First-principles data

interstitial H at the Σ3 (112)[1-10] symmetric tilt grain boundary in CsCl-type IrAl, one solute atom per 0.88 nm²; r2SCAN (remark: not checked against measurements); segregation energy from an interstitial site in bulk IrAl (negative if bound) (most stable site) -1.05 eV
interstitial H at the metastable form of the coincidence interface of IrAl(110) with O-terminated α-quartz SiO2(0001), 1.27 nm² of interface per solute atom, surface cell ratio 10:6, relative rotation 0°, residual SiO2 strain 1.4% / -0.6%; RPBE (remark: not checked against measurements; an idealized interface, with no sites tried inside the SiO2; the partner has distorted; the clean interface may be only metastable); segregation energy from an interstitial site in bulk IrAl (negative if bound) (most stable site) -2.35 eV
interstitial H segregated to the IrAl(110)/WC-structured TaN(0001) interface with Ta termination of the TaN, 1.14 nm² of interface per solute atom, surface cell ratio 9:16, relative rotation 5.9°, residual TaN strain -0.4% / -4.2%; RPBE (remark: not checked against measurements; an idealized interface, with no sites tried inside the TaN); segregation energy from an interstitial site in bulk IrAl (negative if bound) (most stable site) -1.42 eV